DFT results

crystal & symmetry & functional & remark & result \\
\hline
tetragonal Na3NbO4 (sodium niobium oxide) & P4122, no. 91 & r2SCAN meta-GGA & - & electron self-trapping energy 0.81 eV; self-trapped electron level depth 1.96 eV; depth of the self-trapped electron level on Nb 1.96 eV \\
Ag3ReO4Se & P213 & r2SCAN meta-GGA & no self-trapped carrier was found & electron self-trapping energy 0.00 eV \\
monoclinic LaTaO4 & - & r2SCAN meta-GGA & - & electron self-trapping energy 0.05 eV; self-trapped electron level depth 1.44 eV \\
rhombohedral Ba7SrPb6Ti2O24 & R32, no. 155 & r2SCAN meta-GGA & no self-trapped carrier was found & electron self-trapping energy 0.00 eV \\
corundum-type Mg4Nb2O9 & - & r2SCAN meta-GGA & - & electron self-trapping energy 0.58 eV; self-trapped electron level depth 1.68 eV; depth of the self-trapped electron level on Nb 1.68 eV \\
tetragonal K2TiGeO5 & P4/nmm, no. 129 & r2SCAN meta-GGA & - & electron self-trapping energy 1.01 eV; self-trapped electron level depth 2.11 eV; self-trapping energy E_ST of an electron polaron on a metal or metalloid atom 1.01 eV \\
triclinic Zn10Ti19O48 (zinc titanium oxide) & P1, no. 1 & r2SCAN meta-GGA & - & electron self-trapping energy 0.61 eV; self-trapped electron level depth 1.51 eV; depth of the self-trapped electron level on Ti 1.51 eV \\
tetragonal Zr5O6S4 & I4/mmm, no. 139 & r2SCAN meta-GGA & no self-trapped carrier was found & electron self-trapping energy 0.00 eV \\
orthorhombic ThP2O7 & Cmcm, no. 63 & r2SCAN meta-GGA & - & electron self-trapping energy 1.22 eV; self-trapped electron level depth 2.52 eV; depth of the self-trapped electron level on Th 2.52 eV \\
trigonal Rb4Hf2B7N7F12 & P3, no. 143 & r2SCAN+rVV10 & - & electron self-trapping energy 0.70 eV; self-trapped electron level depth 2.56 eV \\
cubic Ba4Nb6O19 (barium niobium oxide) & I23, no. 197 & r2SCAN meta-GGA & no self-trapped carrier was found & electron self-trapping energy 0.00 eV \\
rhombohedral Ag2TiTeO6 & R3, no. 146 & r2SCAN meta-GGA & no self-trapped carrier was found & electron self-trapping energy 0.00 eV \\
monoclinic Ag2Au4Ga3Al3O12 & P2/m, no. 10 & r2SCAN meta-GGA & no self-trapped carrier was found & electron self-trapping energy 0.00 eV \\
Ba2GaSbO6 & Fm-3m & r2SCAN meta-GGA & no self-trapped carrier was found & electron self-trapping energy 0.00 eV \\
trigonal In2MoO6 (indium molybdenum oxide) & P321, no. 150 & r2SCAN meta-GGA & - & electron self-trapping energy 0.24 eV; self-trapped electron level depth 0.77 eV \\
trigonal CsInW2O8 (cesium indium tungsten oxide) & P-3m1, no. 164 & r2SCAN meta-GGA & - & electron self-trapping energy 0.94 eV; self-trapped electron level depth 2.43 eV; depth of the self-trapped electron level on W 2.43 eV \\